tantalum-doped R3m InGaZnO4 with a dopant concentration of 3.1×10²¹ cm⁻³ (25% of the indium sites), non-SOC calculation, crystal with distinct Ga and Zn layers, ordered array of charge-neutral dopants, undoped lattice constants from r2SCAN by TASK on r2SCAN geometries (remark: not checked against measurements; dopant states pin the Fermi level, so the carrier count is an estimate) → mean energy of the second-lowest majority-spin Ta d level in the conduction band (above the valence band edge) 4.47 eV, bottom of the second-lowest majority-spin Ta d level in the conduction band (above the valence band edge) 4.07 eV, top of the second-lowest majority-spin Ta d level in the conduction band (above the valence band edge) 4.87 eV, filling of the second-lowest majority-spin Ta d level in the conduction band 12 %, share on Ta of the second-lowest majority-spin Ta d level in the conduction band 65 %